Simulation summary

Compound & Symmetry & Case & Functional & Remark & Result \\
\hline
CaYO2Cl & C2/m, #12 & (0 1 0) surface plane, 3.9 Å slab & HSE06 & - & calculated bandgap 4.9 eV \\
ordered SrS0.25Se0.75 & P2/c, #13 & - & PET-OMat-S (machine-learned potential) & - & atomic volume 30 Å3/atom \\
MgIn5Se8 & I-4m2, #119 & neutral interstitial nitrogen (N_i), periodic cell with 28 atoms & r2SCAN & - & density of states within about 0.4 eV of the Fermi energy 0.135 states/eV per atom \\
KH2N & P21212, #18 & neutral nitrogen self-interstitial (N_i), 32 atoms per supercell, pure elements as reference & LDA & doubtful: it includes the strain energy of another functional's geometry & E_f 1.1 eV \\
FeB-type HfSi & - & (0 0 1) surface plane, 5.2 Å slab & PBEsol & - & electron work function 4.2 eV \\
ZrPt3Se5Te3 & P3m1, #156 & neutral selenium monovacancy (VSe) (site 3 of 5), periodic cell with 36 atoms & HSEsol & - & density of states within about 0.4 eV of the Fermi energy 0.251 states/eV per atom \\
Rh2Al5 & P63/mmc, #194 & tin replacing aluminum (SnAl) (next to 8 Al and 4 Rh), 1 of 20 replaced & BLYP & doubtful: it includes the strain energy of another functional's geometry & energy of substitution 2.0 eV \\
rhombohedral Sb2Te3 & R-3m & Ga substituting for Sb, 1 in 14 & r2SCAN+D3(BJ) & - & energy of substitution -0.1 eV \\
La2Co2O5 & C2/c, #15 & - & MACE-MPA-0 (machine-learned potential) & - & bulk modulus K 107 GPa \\
Hf3InN2 & P63/mmc, #194 & gallium replacing indium (GaIn), 1 of 6 replaced & r2SCAN & - & density of states within about 0.4 eV of the Fermi energy 0.403 states/eV per atom \\
Ruddlesden-Popper Sr2TiO4 & I4/mmm, #139 & tantalum replacing titanium (TaTi), 1 of 9 replaced & PBEsol & - & energy of substitution 0.8 eV \\
Ba2CaTaO6 & C2/m, #12 & (0 1 0) surface plane, 8.9 Å slab & WC & doubtful & electron work function 5.4 eV \\